- GaAl2Sb3 [P3m1], at 2 GPa: DFT-LDA volume 27.2 Å³/atom
- tetragonal AgCaSbO4 [No. 82]: DFT (PBEsol) lowest optical phonon at the zone centre (negative if imaginary) 37.89 cm⁻¹
- rhombohedral silver aluminum disulfide [No. 160]: DFT-LDA (remark: doubtful: it includes the strain energy of another functional's geometry) formation energy -0.78 eV/atom
- tetragonal KSrNb2O6 [No. 123]: DFT (PBEsol) density of states within about 0.2 eV of the Fermi level 0.174 states/eV per atom, shear modulus (Hill average) 107.2 GPa, Young's modulus (Hill average) 271.0 GPa, elastic constant C11 327.0 GPa, elastic constant C12 157.5 GPa, elastic constant C13 87.59 GPa
- Cd2Zr2Zn [I4/mmm]: PET-MAD-S 1.6 (machine-learned potential) formation energy -0.21 eV/atom
- hexagonal LaRh2Zn3 [No. 191], +1% [1-100] uniaxial strain: HSE06 hybrid DFT (remark: without LO-TO splitting) highest zone-center phonon 236 cm-1
- cubic cadmium difluoride: r2SCAN meta-GGA highest zone-centre vibration of the computed cell 407.0 cm⁻¹
- monoclinic Cs2TlInTe2 [No. 6], superlattice period 1 + 1: DFT (PBEsol) mean electronic relative permittivity 7.436, long-wavelength refractive index (mean over directions) 2.727